- Nb2IrCu (space group P4/mmm): GGA-PBEsol bulk modulus B0 215 GPa
- TiTeSe2S2 (space group P-1, triclinic), ε_biax = +1.2% in the (100) plane: HSE06+D3(BJ) mean atomic volume 22.4 Å3/atom
- HfNiGa (space group I4mm, tetragonal): DFT-LDA mean density of states in a window of roughly ±0.2 eV centred on EF 0.756 states/eV per atom, average vF 3.946 10⁵ m/s
- Ag2PbTiS2Se2 (space group C2), on the lattice of Ag2PbSnS2Se2: PET-MAD-S 1.6 (machine-learned potential) (remark: without LO-TO splitting) ω_max(Γ) 375 cm-1
- BaMgAg2Au (space group Imm2, orthorhombic): HISS mean atomic volume 25.7 Å3/atom
- Zr4N2TeSe (space group P-6m2): r²SCAN intrinsic resistivity at 300 K 35.0 μΩ-cm
- strontium scandate (SrSc2O4) (space group C2/m, monoclinic): rVV10 mean atomic volume 14.4 Å3/atom
- Ag5Au (space group Pmmm, orthorhombic): MACE-MPA-0 (machine-learned potential) mean atomic volume 18.0 Å3/atom
- CuNiP (space group P4/nmm, tetragonal): WC mean density of states in a window of roughly ±0.2 eV centred on EF 0.641 states/eV per atom
- Hf2SnTiO8 (space group Cmm2, orthorhombic): HSE calculated band gap Eg 4.04 eV
- MgAuPd2 (space group P4/mmm): HSE E_form -0.65 eV atom⁻¹
- In5AlAs3Bi3 (space group P3m1, trigonal), -3% [11-20] uniaxial strain: r²SCAN average lateral strain 0.861 %
- Cu2CdSiSe2Te2 (space group C2, monoclinic): MGGAC calculated direct band gap 1.299 eV
- CoSnF6 (space group R-3): MS0 magnetization M 0.38 μB/atom
- ordered PbSi0.25Ge0.75 (space group P3m1, trigonal), ε_biax = -2.25% in the (10-10) plane: AM05 mean atomic volume 30.9 Å3/atom
- InB4P5 (space group R3m, rhombohedral): DFT-LDA E_form -0.24 eV atom⁻¹
- CuGeSb (space group P2_13, cubic): PET-OMAD-S (machine-learned potential) lowest optical phonon frequency at Γ (imaginary shown as negative) 56.57 cm-1
- CdIr2Sn2 (space group P-3m1, trigonal): r²SCAN density ρ 12.58 g/cc, ⟨dNN⟩ 2.686 angstrom, lattice parameter a 4.516 angstrom, c-axis length 5.490 angstrom, average Cd-site bond length (6 nearest neighbors) 2.792 angstrom
- Sr3ZnGa3Si2 (space group P-62m, hexagonal): HISS calculated band gap Eg 0.00 eV
- TaTiSb (space group P4/nmm, tetragonal): PET-MAD-S 1.6 (machine-learned potential) E_form -0.12 eV atom⁻¹
- Ba3Hf2O7 (space group I4/mmm): r2SCAN+D3(BJ)-ATM mean atomic volume 15.7 Å3/atom
- Ge3Si (space group P3m1), -2% biaxial strain in the (0001) plane: r²SCAN calculated direct band gap 0.585 eV
- CoPtCu10 (space group C2/m, monoclinic), P = 3 GPa: r²SCAN (remark: without LO-TO splitting) ω_max(Γ) 269 cm-1
- ordered Ga0.5Al0.5P0.5Sb0.5 (space group Pmm2, orthorhombic): HSE calculated direct band gap 1.058 eV
- diindium pentatelluride (In2Te5) (space group C2/m, monoclinic): rVV10 modulus of rigidity (Hill average) 11.75 GPa, Hill-averaged Young's modulus 29.90 GPa, ν_VRH 0.272
- CuSnAs2 (space group I-42d): DFT-LDA lowest optical phonon frequency at Γ (imaginary shown as negative) 64.23 cm-1
- hcp gold (space group P6_3/mmc, hexagonal): GGA-PBEsol (remark: doubtful) average vF 12.93 10⁵ m/s
- ordered Ta1.5Nb0.5C (space group Pm, monoclinic): HSE calculated band gap Eg 0.00 eV
- BaMoSe4 (space group I4_1/a, tetragonal): evGW@r2SCAN calculated band gap Eg 1.98 eV
- MgPt3Ag2 (space group P-3m1, trigonal): MS0 mean atomic volume 15.5 Å3/atom
- LaNi2SbC (space group Cmcm, orthorhombic): MACE-MPA-0 (machine-learned potential) lowest optical phonon frequency at Γ (imaginary shown as negative) 53.24 cm-1
- Pb2Cl5F (space group I4mm, tetragonal): HSE (remark: doubtful: the cell and its end members may not have kept one structure) enthalpy of mixing ΔH_mix from the Fm-3m end members PbF3 and PbCl3 -8.551 meV atom⁻¹